First-principles data

Compound; Space group; System; Method; Remark; Result
monoclinic HfO2; P21/c; niobium substitutional on hafnium adjacent to a strontium substitutional on hafnium, in its lowest form at each charge; DD-r2SCAN; "the pair may not be bound; the supercell may bias an open shell's anisotropy; not checked against measurements"; "sensitivity of the defect formation energy to biaxial tensile strain in the (001) plane, charge state -3, electron chemical potential at the VBM -387 meV/%; dE_f/dε (uniaxial stress ∥ [100], tensile ε > 0, q = -3, EF = E_VBM) -232 meV/%"
the gas-phase oxidative addition RuCl2(CO)2 + H2O → RuH(OH)Cl2(CO)2; -; -; transition-state theory with Eckart tunneling on PBE0-D3(BJ)//ωB97X-D3(BJ); "the same calculation in ωB97M-V missed its lab check on rates; may be far slower at low pressure; the pair may be trapped as a complex"; "log10(k∞/cm³ molecule⁻¹ s⁻¹) at 100 °C -32.0; log10(k∞/cm³ molecule⁻¹ s⁻¹) at 200 °C -28.1; log10(k∞/cm³ molecule⁻¹ s⁻¹) at 300 °C -25.5; log10(k∞/cm³ molecule⁻¹ s⁻¹) at 400 °C -23.6"
β-Ga2O3; C2/m; Rh on Ga's site, charge +2, spin 1, on the Ga site with 6 O at a mean 2.00 Å, about Cs symmetry, nucleus: Ga with 4 O at 1.81 to 1.91 Å, 3.41 Å from the atom with the most spin, mean of 2 alike; PBEsol on HSE06 geometries; -; "CQ(⁶⁹Ga) 25.9 MHz; integrated spin magnetization in the atom's Voronoi volume 0.001 electrons"
fluorinated bixbyite In2O3(111) with 3.4 F/nm²; -; ligand transfer F* + GaCl3 → Cl* + GaFCl2, which hands Cl to a top In atom (originally bonded to 3 O and 3 F), 1.78 nm² cell; r2SCAN+rVV10; not checked against measurements; "ΔEr from isolated reactants to desorbed products -0.04 eV; reaction energy with products still adsorbed, relative to the separated reactants -2.39 eV; product desorption energy 2.35 eV"
zinc-blende ZnSe; F-43m; Sc on Zn's site; HSE06; "a further charge may be stable; this method missed its lab check"; "most positive thermodynamically stable charge state 1 e; minimum stable charge q_min 0.00 e"
hydroxylated α-Al2O3(0001), with 5.1 terminal OH and 5.1 bridging OH per nm²; -; "surface Al atom (bonded to 3 O, and to Cl of the adsorbate; 1.7 Å below the adsorbate-free surface's top heavy atom) beside reacted SiH2Cl2 (split into ClH3OSi (with OH from the slab, with no bond to the surface) and Cl (on Al)), coverage 0.73 per nm²"; r2SCAN on r2SCAN+rVV10 geometries; other products may be lower; "Q_Bader of Al (ground state) 2.46 e; QTAIM charge of Al in the presence of the core hole, including the hole's charge 2.88 e"
the transition state of the gas-phase protolysis MoO2Br2 + CH3CH2OH → MoO2(CH3CH2O)Br + HBr; -; singlet path; ωB97X-D3(BJ); -; "incipient H–Br bond distance 1.58 Å; Mayer's bond order for the nascent hydrogen-bromine bond 0.66"
the reaction CH3F* → CH3* + F* on Rh(100); -; -; r2SCAN+rVV10//rev-vdW-DF2; "the same calculation in rev-vdW-DF2 missed its lab check; a lower path, on which other bonds change too, may exist"; "reaction barrier measured from the adsorbed reactant 1.35 eV; energy of the activated complex relative to the reactant in the gas phase 0.99 eV"
F-terminated Si(111) (one F per top Si atom) with 3.5 F per nm² additionally adsorbed; -; 1.15 nm² cell; rev-vdW-DF2//r2SCAN+rVV10; "a rebuilt layer, which a real surface needn't reach; r2SCAN+rVV10 missed its lab check on level shifts"; ΔE_vac vs. the unmodified surface (referenced to the potential deep in the slab) -0.28 eV
wurtzite InN; -; yttrium substitutional on indium, neutral, 1e20 defects/cm³; PBEsol (partly with r2SCAN force constants) + T-matrix and Boltzmann transport; "the same calculation in r2SCAN missed its lab check; the host's gap nearly or wholly closes in this functional"; "average rate of phonon scattering by defects at 0.5 THz from bond-stiffness changes alone 0.020 ns⁻¹; average rate of phonon scattering by defects at 1 THz from bond-stiffness changes alone 0.29 ns⁻¹; average rate of phonon scattering by defects at 1.5 THz from bond-stiffness changes alone 1.4 ns⁻¹; average rate of phonon scattering by defects at 2 THz from bond-stiffness changes alone 5.2 ns⁻¹; average rate of phonon scattering by defects at 3 THz from bond-stiffness changes alone 6.6 ns⁻¹; average rate of phonon scattering by defects at 4 THz from bond-stiffness changes alone 5.1 ns⁻¹"
vitreous GeO2; -; reaction Ge-O + NH3 → Ge-NH2 + H-O of one molecule with one Ge-O bond, at one 1.76 Å bond picked for a low product, with the attacked Ge bonded to 4 O, and the leaving O to 2 Ge at an angle of 142° to the bond; r2SCAN+rVV10; "this method missed its lab check on reaction energies; a learned potential made the glass"; "ΔrG at 25 °C and gas partial pressures of 1 bar each -0.33 eV; ΔrG at 400 °C and gas partial pressures of 1 bar each 0.30 eV; ΔrG at 900 °C and gas partial pressures of 1 bar each 1.09 eV"
3C-SiC; F-43m; tungsten substitutional on silicon, charge +1, 1 unpaired electron, no free-carrier scattering; HSE06 (partly with r2SCAN force constants) + T-matrix and Boltzmann transport; "the same calculation in r2SCAN missed its lab check on dopants that give free carriers; the defect's scattering is probably a little low; leaves out scattering by the defect's spin or reorientation; from a small supercell, whose images affect the defect strongly; the force constants are rough"; "lattice thermal conductivity at 300 K for a defect concentration of 1 × 10¹⁷ cm⁻³ 534 W/(m·K); 300 K lattice thermal conductivity at a defect density of 1E18 cm-3 491 W/(m·K); κL at 300 K with 1 × 10¹⁹ defects/cm³ 356 W/(m·K); κ_latt(300 K) at a defect concentration of 1×10²⁰ cm⁻³ 155 W/(m·K)"
alpha-quartz SiO2; P3221; B on Si's site next to interstitial Na, charge -1, spin 1/2, about C1 symmetry, nucleus: O with 2 Si at 1.60 to 1.72 Å and 1 Na at 2.16 Å, 1.72 Å from the atom with the most spin; HSE06; this charge is never the stable one; "smallest-magnitude principal value of the ¹⁷O hyperfine tensor -16.6 MHz; ¹⁷O HFC principal value Aii (second largest in magnitude) -16.8 MHz; principal component of A(¹⁷O) with the largest absolute value -20.3 MHz; core correction A1c to the ¹⁷O Fermi-contact hyperfine coupling 0.36 MHz"
gas-phase reaction Hf(hmds)(OMe)3 → Hf(OMe)3 + hmds; -; hmds: bis(trimethylsilyl)amido; a collision-limit estimate on PBE0-D3(BJ); not checked against measurements; "log₁₀ of the upper-bound high-pressure-limit rate coefficient in s⁻¹ at 200 °C -28.6; log₁₀ of the upper-bound high-pressure-limit rate coefficient in s⁻¹ at 300 °C -19.9; log₁₀ of the upper-bound high-pressure-limit rate coefficient in s⁻¹ at 400 °C -13.8"
aqueous-phase reaction of F⁻/NH4⁺ with the low-k OSG model cluster Si(CH3)2(OH)–OSi(OH)3 that breaks the Si–O bond; -; 3 further explicit waters, etchant at 1 mol/L, its parts already together, associative path; ωB97M-V/C-PCM//B3LYP-D4; "this method missed its lab check; the change with temperature is unreliable"; log10 of the per-bond transition state theory rate in s⁻¹ at 80 °C with 1 M preformed etchant complex 1.1
clean nickel (111) surface; -; ordered monolayer of the thiol C11H24OS (R-SH → RS* + ½ H2, R = 11-hydroxyundecyl), 4.81 molecules per nm², 1 per cell; rev-vdW-DF2; "this kind of calculation missed its lab check; such changes were mostly too negative"; WF shift vs. uncoated substrate -2.65 eV
orthorhombic Si2 Zr1; Cmcm; B(i) diffusion, at rest B takes a site of Si and pushes that atom out, in the fastest direction, along [100]; RPBE + harmonic transition-state theory on rescaled r2SCAN geometries and vibrations; "not checked against measurements; one saddle of the network is mostly a move of host atoms, with an assumed prefactor; an unconverged hop may be higher; most of the impurity would be trapped at vacancies, so a measured diffusivity would be lower"; "log10 diffusivity (m²/s, T = 100 °C) -19.5; log10 diffusivity (m²/s, T = 400 °C) -13.5; log10 diffusivity (m²/s, T = 800 °C) -10.4; activation energy for diffusion from the Arrhenius slope at 400 °C 1.09 eV; log₁₀ of the diffusivity prefactor in m²/s at 400 °C -5.3"
gallium zinc oxide (amorphous, 1 Ga per 1 Zn); -; "O atom (neighbours Ga at 1.84 Å (which has 4 O), Zn at 1.98 Å (4 O), Zn at 2.02 Å (3 O), Zn at 2.08 Å (5 O); 3.36 Å from the defect) at an O vacancy holding one H (charge 0; as H on metal; the missing O was bonded to 1 Ga and 3 Zn; nearest metals Zn at 1.8 Å, Ga at 1.9 Å, Zn at 1.9 Å, Zn at 2.0 Å and Zn at 3.7 Å)"; r2SCAN; "not checked against measurements; a learned potential made the glass; it may ionize in a larger cell; this form is never the stable one in HSE06"; "one-third of the trace of the ¹⁷O hyperfine tensor -51.8 MHz; smallest-magnitude principal value of the ¹⁷O hyperfine tensor -44.3 MHz; intermediate-magnitude principal component of the oxygen-17 hyperfine interaction -44.5 MHz; ¹⁷O hyperfine coupling Azz (largest-magnitude principal value) -66.5 MHz"
cubic Ni1 Si2; Fm-3m; vacancy-assisted platinum migration, on Si's site, paired with a vacancy of Si; r2SCAN; -; "platinum Bader net charge in the minimum-energy state -0.98 e; magnetic moment of Pt in the lowest-energy state 0 Bohr magnetons; defect relaxation volume in the ground state -9.6 Å³; shortest Pt-Si distance in the lowest-energy state 2.56 Å; shortest Pt-Ni distance in the lowest-energy state 2.57 Å"
aqueous acid–base equilibrium [Mg(C6H6O7)(H2O)3] ⇌ H⁺ + [Mg(C6H5O7)(H2O)3]⁻; -; ligand, in any protonation state: citrate; ωB97M-V/SMD//B3LYP-D4 with no outer waters and a literature proton hydration energy; "this method missed its lab check; the method's mean absolute error on like measurements is 4.1 log units"; "acid ionization constant (pK_a) at 25 °C 3.3; ΔrG° at 25 °C 19.1 kJ mol⁻¹"
amorphous mixed oxide of indium, gallium and zinc in the atomic proportions 1:4:1; -; O atom (bonded to 3 Ga at 1.85 to 1.95 Å), defect-free, quenched sample 7; LAK on r2SCAN geometries; "such values missed their lab check; a learned potential made the glass"; NQCC C_Q for ¹⁷O 6.26 MHz
wurtzite AlN; P63mc; magnesium substitutional on aluminum adjacent to a magnesium substitutional on aluminum, charge -1, spin 1/2, about Cs symmetry, nucleus: Al with 4 N at 1.86 to 1.89 Å, 1.86 Å from the atom with the most spin, mean of 2 alike; DD-PBE0 on HSE06 geometries; the isotropic part lacks core polarization; "²⁷Al Fermi contact coupling A_iso -26.0 MHz; b(²⁷Al) = (A∥ − A_iso)/2 0.72 MHz"
decomposition of surface-bound CH3CH(CH3)OH to surface-bound CH3CH(CH3)O and H on Mo(110) with 5.3 coadsorbed Br atoms per nm²; -; 1.12 nm² cell; harmonic transition-state theory on rev-vdW-DF2; "this method missed its lab check on clean surfaces' barriers; any barrier to entering the layer is left out; may be too fast, as any rise to the separated fragments isn't counted"; log10 γ (reaction probability per gas-phase collision with the surface, no blocking by the layer, 300 °C) -0.5
substitutional H on an O site (H_O) in low-density amorphous InGaZnO4 (5.24 g/cm³); -; mean over sites; HSE06 + transition-state theory with r2SCAN prefactors; "a learned potential made the glass; not checked against measurements"; "lg(k/s⁻¹) at 100 °C of the lowest-barrier reaction turning metal-bound H into hydroxyl, q = +1 -3.0; lg(k/s⁻¹) at 250 °C of the lowest-barrier reaction turning metal-bound H into hydroxyl, q = +1 1.6"
surface step Ir(CH3C(O)CHC(CH2)O)(acac)2* → Ir(acac)2* + CH3C(O)CHC(CH2)O* on the Ir(100) surface; -; acac: acetylacetonate; rev-vdW-DF2; the barrier may be too low, as DFT didn't follow the whole path; "iridium-oxygen distance in the activated complex (bond being broken) 2.79 Å; ν_imag of the transition state (magnitude, slab frozen) 33 cm⁻¹; q_Bader(ads) at the TS -1.17 e; change in forward activation energy on including zero-point energy -0.18 eV"
Zn-Zr co-doped h-BN-like AlN (8.33% Zn, 8.33% Zr of cation sites), constrained to be planar; -; clamped to the wurtzite phase's (0001) plane at 0% biaxial strain, one quasi-random Al40Zn4Zr4N48 cell; HSE06 on r2SCAN+rVV10 geometries; not checked against measurements; "valence band maximum relative to that of the wurtzite film, aligned at the anions 0.97 eV; lowest unoccupied eigenvalue with the wurtzite film's set to zero (anion alignment) 0.35 eV"
reaction cyclo[CH2CHCHCHCHCHCHCH]* → cyclo[CHCHCHCHCHCHCHCH]* + H* on Al/Cu-terminated η2-CuAl(001) (axes b < c < a); -; -; harmonic transition-state theory on optB88-vdW//rev-vdW-DF2; the same calculation in rev-vdW-DF2 missed its lab check on barriers; "lg(k_fwd/s⁻¹) at 200 °C 4.8; lg(k_fwd/s⁻¹) at 300 °C 6.4; lg(k_fwd/s⁻¹) at 400 °C 7.5; log10 of the site-normalized backward rate constant in s⁻¹ at unit coverages, 300 °C 3.2"
Hf1 O4 Zr1; Pc; aluminum substitutional on hafnium adjacent to an yttrium substitutional on zirconium, polar orthorhombic phase, Hf and Zr in alternate (001) planes, charge -2; r2SCAN; -; "q_Bader(O) for one atom 1.1 Å from the defect center -1.45 e; q_Bader(O) for one atom 1.8 Å from the defect center -1.41 e; q_Bader(O) for one atom 2.4 Å from the defect center -1.33 e; q_Bader(O) for one atom 2.7 Å from the defect center -1.35 e; q_Bader(O) for one atom 2.8 Å from the defect center -1.41 e; q_Bader(O) for one atom 3.0 Å from the defect center -1.41 e"
cubic GaAs; -; zinc substitutional on gallium adjacent to the gallium vacancy, net spin 2 μB at charge 0 and 1 μB at charge -1; r2SCAN; "the same atoms are lower as another defect; it has rearranged away from the named sites; the spin is unsure; this method missed its lab check"; "acceptor ionization energy (0/-) 0.19 eV; (0/-) thermodynamic transition level below the conduction band edge 0.77 eV"
one Br atom on free-standing graphene with a divacancy whose 4 rim atoms each carry one H; -; -; transition-state theory on rev-vdW-DF2 on r2SCAN+rVV10 geometries; "not checked against measurements; the atom probably desorbs more easily than it passes; rough, by a factor of ten or more; no tunnelling"; "log10 of the rate constant in s⁻¹ for crossing the barrier through the sheet from the landing site at 25 °C -56.9; log10 of the rate constant in s⁻¹ for crossing the barrier through the sheet from the landing site at 400 °C -18.8"
surface step MoCl5* + H* → MoCl4* + HCl* on the Si-terminated Mo3Si(110) surface carrying 14.8 preadsorbed H per nm²; -; 1.35 nm² cell; rev-vdW-DF2; "this method missed its lab check on clean surfaces' barriers; the layer rearranges into a higher form than its reference, and a lower one may exist; only an estimate, as no saddle converged"; ΔE‡ from the separately adsorbed reactants 1.36 eV
silylation channel of the gas-phase SiH2I2 + SiH2Cl2 reaction leading to SiHCl2SiHI2 + H2; -; -; ωB97X-D3(BJ); -; "change in entropy from reactants to products at 298 K and 1 bar -41.8 J/(mol K); zero-point energy correction to the reaction enthalpy -14.6 kJ mol⁻¹"